Computed values

Ti2SSe3 (space group Pm) by LDA -> DOS within ~0.2 eV of EF 0.267 states/eV per atom
monoclinic NbTe₂ (space group C2/m, #12), biaxially strained by -0.5% in the (100) plane by r2SCAN -> DOS within ~0.2 eV of EF 0.412 states/eV per atom
intermetallic TaNiCo₄ (space group F4̄3m, #216), same cell size and shape as TaIrCo₄ by PBEsol -> DOS within ~0.2 eV of EF 1.760 states/eV per atom, spin polarization ratio near the Fermi energy -66.71 %, largest atomic spin magnetic moment 1.094 μB
intermetallic WFeNi₆ (space group P4/mmm, #123), 2.5 GPa by PBEsol -> DOS within ~0.2 eV of EF 1.208 states/eV per atom, spin polarization ratio near the Fermi energy -40.39 %, largest atomic spin magnetic moment 2.925 μB, magnetocrystalline anisotropy energy (MAE, easy axis positive) 0.070 meV atom⁻¹, MAE per unit volume (positive for easy-axis anisotropy) 1.016 MJ/m³, orbital part of the moment on the most strongly magnetic element 0.072 μB
HfRh4Zn2Si (space group P4/mmm) by HSEsol+SOC -> DOS within ~0.2 eV of EF 0.155 states/eV per atom
hexagonal Ta₂N (space group P3̄1m, #162) by HSE12 -> DOS within ~0.2 eV of EF 0.233 states/eV per atom
WNb2Pt (space group Amm2) by r2SCAN -> DOS within ~0.2 eV of EF 0.959 states/eV per atom
strontium copper oxide (Sr₂Cu₃O₅) (space group Cmmm, #65), biaxially strained by +1% in the (010) plane by HSE06 -> DOS within ~0.2 eV of EF 0.255 states/eV per atom, energy relative to the unstrained structure 1.113 meV atom⁻¹, direction-averaged in-plane stress σip (positive for tension) 1.377 GPa
Sc₄SiSe₃ (space group Cmmm, #65) by PBEsol -> DOS within ~0.2 eV of EF 0.425 states/eV per atom, shear modulus (VRH average) 53.13 GPa, Young's modulus (Voigt–Reuss–Hill average) 132.2 GPa, Poisson's ratio (Voigt–Reuss–Hill average) 0.244, aggregate compressional wave velocity VP 5.796 km/s, shear sound speed (polycrystalline) 3.371 km/s
face-centered cubic Ir, strained +4.5% in shear between [110] and [001] by SCAN -> DOS within ~0.2 eV of EF 0.782 states/eV per atom, average Fermi velocity 8.811 10⁵ m/s, energy relative to the unstrained structure 26.90 meV atom⁻¹, shear stress 14.07 GPa
Au3Cu2 (space group P-3m1), +1.2% uniaxial strain along [11-20] by HSE06 -> DOS within ~0.2 eV of EF 0.234 states/eV per atom
intermetallic BaMgAu (space group P4/nmm, #129) by r2SCAN -> DOS within ~0.2 eV of EF 0.681 states/eV per atom, shear modulus (VRH average) 9.44 GPa, Young's modulus (Voigt–Reuss–Hill average) 23.94 GPa, elastic constant C11 50.35 GPa, elastic constant C12 23.30 GPa, elastic constant C13 15.66 GPa
BiP (space group P21/m), at 0.5 GPa by PBEsol -> DOS within ~0.2 eV of EF 0.407 states/eV per atom, average Fermi velocity 8.040 10⁵ m/s, enthalpy with the C2/m phase taken as zero -23.16 meV atom⁻¹
intermetallic TiIrRhIn (space group I4̄m2, #119) by OFR2 -> DOS within ~0.2 eV of EF 0.300 states/eV per atom, average Fermi velocity 6.243 10⁵ m/s
Ag5Li3 (space group P4/mmm), at 9 GPa by optB88-vdW -> DOS within ~0.2 eV of EF 0.323 states/eV per atom
intermetallic RuPt₂AgCu₄ (space group R3̄m, #166), biaxially strained by +1.5% in the (112̄0) plane by r2SCAN -> DOS within ~0.2 eV of EF 0.499 states/eV per atom, spin polarization ratio near the Fermi energy -57.35 %, largest atomic spin magnetic moment 1.764 μB